crystal, space group, theory, computed Eg^dir [eV]
monoclinic I2 O1 Ta1, "C2/m, #12", HSE06, 1.86
cubic Ir1 P1 S1, "P2_13, #198", HSE06, 3.18
monoclinic Cl4 Ga1 I1, "C2/c, #15", HSE06, 3.16
Y2O2(CN2), P63/mmc, HSE06, 5.19